DFT results

missing O atom with F added, near the boundary of amorphous Al2O3 on amorphous InGaZnO4 (at a depth of 2.0 Å in amorphous Al2O3 from interface 1) was studied in DFT-HSE06 (remark: one site in one model; a lower structure may be missing; not checked against measurements), where its energy required to remove the F atom to a free atom, with the Fermi level at the VBM of amorphous InGaZnO4 equals 3.35 eV, its energy required to remove the F atom to a free atom, with the Fermi level at midgap of amorphous InGaZnO4 equals 4.66 eV and its dissociation energy for release of a free F atom, E_F = E_CBM of a-InGaZnO4 equals 5.97 eV.